| Formula | Symmetry | Functional | ρ_calc [g/cm3] | E_compound − E_competing phases [meV/atom] | Cohesive energy [eV/atom] |
|---|---|---|---|---|---|
| orthorhombic Pb2GaCl7 | Cmc2_1 | r2SCAN+rVV10 | 4.33 | 15 | 3.26 |